Simulation summary

When a (001)-oriented LaRhSi2 surface (Cmcm, orthorhombic) (6.3 Å film) is calculated with DFT (PBEsol), the work function Φ is 3.85 eV. When a neutral Ga-on-As antisite in GaAlPAs (Pmm2) (32-atom cell) is calculated with DFT (PBEsol), the computed energy gap between occupied and unoccupied states is 0.000 eV. We ran optPBE-vdW on a Ta dopant on a Co site in L10 CoPt (1 in 16) and found that its near-Fermi-level density of states (DOS, window half-width ≈ 0.4 eV) is 1.152 states/eV per atom, its near-E_F spin polarization is -54.80 %, its cell spin magnetic moment is 31.55 μ_B and its max. atomic spin moment m_s is 1.831 μ_B. We ran r2SCAN meta-GGA on Nb5Ru6Pt (Immm, orthorhombic) and found that its cell volume per atom is 15.6 Å³/atom.